formula	symmetry	functional	remark	result
PtAl	R-3m	r²SCAN	-	density of states within about 0.2 eV of the Fermi level 0.253 states/eV per atom; mean Fermi velocity 10.29 10⁵ m/s; energy relative to the P213 structure 283.8 meV/atom
barium tin lead oxide (Ba$_2$SnPbO$_6$)	P4/mmm, No. 123	r²SCAN	doubtful	density of states within about 0.2 eV of the Fermi level 0.021 states/eV per atom